Q: What does PBEsol on r²SCAN geometries give for dissolved Cr in CuAl2 [I4/mcm] (rich limits set by the pure elements or spontaneous vacancies, ignoring other compounds) (remark: the same calculation in r2SCAN missed its lab check; this route is in doubt)?
A: The Cu-rich equilibrium activation enthalpy of diffusion via V_Al, with its most stable site as the zero of energy is 1.88 eV and the Q (V_Al mechanism, equilibrium, Al-rich, from the most stable site) is 2.69 eV.